DFT results

## MgZnSiO4 in I212121, +0.5% uniaxial strain along [010]
GGA-PBEsol results
a-axis lattice constant: 6.508 Å
b lattice parameter: 6.865 Å
c-axis length: 7.116 Å
crystallographic density D_x: 3.798 g/cm3
average distance from each atom to its closest neighbor: 1.739 Å
shortest Si–X distance (X in the first shell): 1.644 Å